Calculated properties

BaCaPb (No. 129) by OFR2 => calculated band gap 0.31 eV
IrNi₂AgO₆ (No. 146) by DFT (LDA) (remark: doubtful: it includes the strain energy of another functional's geometry) => E_f -0.85 eV per atom